Computed values

Compound; Symmetry; Functional; Remark; Mixing energy relative to Pb3SeTe2 and Pb3STe2 in the I4/mmm structure [meV atom⁻¹]
orthorhombic Pb6SeSTe4; Cmmm; MACE-MPA-0 (machine-learned potential); doubtful: the cell and its end members may not have kept one structure; 0.365